Simulation summary

Crystal & Symmetry & Functional & Formation energy [eV per atom] \\
\hline
MnNb$_2$Pt$_4$V & Cmmm & GGA-PBEsol & -0.6 \\
monoclinic In$_{3}$Al$_{2}$SbS$_{6}$ & C2/m & GGA-PBEsol & -0.6 \\
HgPb3S3Se & R3m & GGA-PBEsol & -0.4 \\
cubic Ca$_{4}$Cu & Pm$\bar{3}$m & r²SCAN & 0.0 \\